Simulation summary

| Compound | Symmetry | Case | Functional | Remark | Result |
|---|---|---|---|---|---|
| an isolated pair of neutral Sr and Te atoms | - | lowest electronic state found, head-on collision, by centre-of-mass energy | scalar-relativistic MP2 | not checked against measurements | internuclear separation at closest approach for E = 1000 eV 0.700 Å; internuclear separation at closest approach for E = 3000 eV 0.4919 Å |
| amorphous SiO2 surface bearing 4.1 OH groups per nm² | - | reaction O-H* + Ru(EtCp)2 → O-Ru(EtCp)* + EtCpH (Ru(EtCp)2 = bis(ethylcyclopentadienyl)ruthenium) at a full inhibitor layer of butanoic acid (bound by nPrCOOH + OH* → C4H7O2* + H2O; 3.4 per nm²), in-plane cell area 1.45 nm² | optB88-vdW//r²SCAN+rVV10 | not checked against measurements; a higher saddle may lie on the way; one patch of a glass that a learned potential made; the slab has a lower form | ETS relative to the separated reactants 2.77 eV; Ea from the adsorbed state 3.93 eV |
| an isolated pair of neutral Zr and Rh atoms | - | lowest electronic state found, head-on collision, by centre-of-mass energy | scalar-relativistic ωB97M-V | not checked against measurements | internuclear separation at closest approach for E = 1000 eV 0.675 Å; internuclear separation at closest approach for E = 3000 eV 0.478 Å |
| otherwise H-saturated 4H-SiC(000-1) | - | reaction H(g) + Cl* → HCl(g) (abstraction by a radical) at a surface C atom, next to an H-covered C atom, in-plane cell area 0.98 nm² | RPBE//r²SCAN+rVV10 | not checked against measurements | E_ads before reaction (negative = bound) 0.04 eV; reaction energy with both reactants and products at infinite separation -1.27 eV; energy of reaction from isolated reactants to adsorbed products, before any product desorbs -1.20 eV; desorption energy E_des (gaseous product) -0.07 eV |
| rhodium monosilicide (RhSi) | Pnma, no. 62 | Ti_Rh | LAK + defect scattering theory | not checked against measurements; only the initial slope, as a whole at.% may add far less | average residual resistivity per at.% over crystal directions, dilute limit 266 μΩ cm per at.% |
| non-crystalline In–Ga–Zn oxide with [In]:[Ga]:[Zn] = 5:1:3 | - | O atom (bonded to 2 In and 1 Zn at 1.95 to 2.14 Å), defect-free quenched configuration #2 | LAK on r²SCAN geometries | such values missed their lab check; a learned potential made the glass | nuclear quadrupole coupling constant C_Q of ¹⁷O 4.28 MHz |
| the aqueous oxidation of the Si-Si bond of SiH2-SiH2 in the ring SiH2(SiH2)5 (a cluster model of amorphous silicon) by HO2⁻ | - | 3 further explicit waters, etchant at 1 mol/L, multistep oxidation | B3LYP-D4/C-PCM | this method missed its lab check | Gibbs energy change at 25 °C on going from the structure at the foot of the ωB97M-V barrier to the one at its top 60.0 kJ/mol |
| polar orthorhombic HfO2 (space group Pca2_1) with 6.25% of the cations replaced by Lu and 6.25% by Ta | - | zero pressure, single Hf28Lu2Ta2O64 SQS realization, uniform (no nucleation or domain walls) switching via Pbcm with through-plane O displacement past the cations | r²SCAN+rVV10 | not checked against measurements | barrier height for polarization switching 162.9 meV per formula unit; ΔE between final and initial polarization states, E_final − E_initial, with dopants kept on their original sites 0.2 meV per formula unit; Ps along c (ΔP/2) 68.0 μC/cm2 |
| H interstitial in amorphous In-Ga-O (In:Ga = 1:2) | - | averaged over sites | HSE06 (relaxed in HSE06) + transition-state theory with r²SCAN prefactors | a learned potential made the glass; not checked against measurements | log10(rate/s⁻¹) at T = 100 °C, Grotthuss-type proton hop from O to O with the lowest barrier, charge +1 3.8; log10(rate/s⁻¹) at T = 250 °C, Grotthuss-type proton hop from O to O with the lowest barrier, charge +1 6.0; log10(rate/s⁻¹) at T = 400 °C, Grotthuss-type proton hop from O to O with the lowest barrier, charge +1 7.6 |
| surface vacancy on fcc Rh(111) | - | ideal, unreconstructed surface | PBEsol | not checked against measurements | formation energy relative to the bulk 1.40 eV |
| the reaction cyclo[CCHCHCHCH]* → CHCHCHCHC* on W(110) | - | - | optB88-vdW//rev-vdW-DF2 | not checked against measurements | energy of reaction with all species adsorbed separately -1.03 eV |
| gas-phase dissociation MoCl3(NEt2) → MoCl2(NEt2) + Cl | - | - | B2GP-PLYP-D3(BJ)//ωB97X-D3(BJ) | not checked against measurements | bond dissociation energy at 0 K 3.53 eV |